Simulation summary

At the HSE06 + SOC level, the junction between GaSb₀.₅₆₂₅As₀.₄₃₇₅ and Al₀.₇₅In₀.₂₅As on InP(001) shows an electron barrier from the first layer into the second of 0.269 eV, a hole barrier from the first layer into the second of 0.791 eV, a theoretical first layer's gap of 0.693 eV and a theoretical second layer's gap of 1.75 eV. At the HSE06 + SOC level, the junction between Ge and GaSb₀.₅As₀.₅ on In₀.₁₈₇₅Al₀.₂₅Ga₀.₅₆₂₅As(110) (remark: this method failed a lab check: barrier for electrons) shows an electron barrier from the first layer into the second of 0.328 eV.